crystal	system	functional	half the trace of the surface stress tensor (tensile positive) [N/m]
marcasite-type cobalt ditelluride(010)	top layer Te, then Co	DFT (r2SCAN)	1.4